Crystal & Symmetry & System & Method & K$_0$ [GPa] \\
\hline
lithium manganese titanium oxide Li$_5$Mn$_3$Ti$_2$O$_{10}$ & #2 & - & r2SCAN+U & 103 \\
lithium barium gallium sulfide LiBa$_2$GaS$_4$ & #11 & - & r2SCAN+rVV10 & 47 \\
calcium scandium antimonide CaScSb & #129 & - & r2SCAN meta-GGA & 52 \\
OSc$_2$Te$_2$ & #12 & - & r2SCAN meta-GGA & 51 \\
Sb2Se2S & R-3m & - & r2SCAN+rVV10 & 36 \\
barium tantalum oxide BaTaO$_3$ & #194 & - & r2SCAN meta-GGA & 137 \\
LaY$_2$Pt intermetallic & #62 & non-spin-polarized & r2SCAN meta-GGA & 50 \\
iron cobalt silicide Fe$_6$CoSi & #166 & - & r2SCAN meta-GGA & 183 \\
InSb$_2$Se$_3$ & #164 & - & r2SCAN+rVV10 & 32 \\
lithium tantalum oxide Li$_7$TaO$_6$ & #1 & - & r2SCAN meta-GGA & 100 \\
ScMnPt6 & P4/mmm & - & r2SCAN meta-GGA & 222 \\
vanadium molybdenum carbide V$_2$Mo$_2$C$_3$ & #12 & - & r2SCAN meta-GGA & 254 \\
Ba$_2$NiZn intermetallic & #38 & - & r2SCAN meta-GGA & 11 \\
Co$_{2}$PrB$_{2}$ & I4/mmm & - & r2SCAN meta-GGA & 149 \\
RbHgBi & P63/mmc & - & r2SCAN+rVV10 & 22 \\
erbium platinum silicide ErPtSi & #62 & - & r2SCAN meta-GGA & 147 \\
cesium nickel fluoride Cs$_2$Ni$_3$F$_8$ & #12 & - & r2SCAN+U & 47 \\
Ti2TaO6 & C2/m & - & r2SCAN+U & 246 \\
α-AlH$_4$K & - & - & r2SCAN meta-GGA & 13 \\
TaRu$_7$ intermetallic & #187 & - & r2SCAN meta-GGA & 313 \\
cobalt cadmium nitride Co$_3$CdN & #221 & - & r2SCAN meta-GGA & 200 \\
BaAu3Sb & P4/nmm & - & r2SCAN meta-GGA & 66 \\
CdHg$_2$SeTe$_2$ & #36 & - & r2SCAN meta-GGA & 43 \\
PaMnSi & Pnma & - & r2SCAN meta-GGA & 102 \\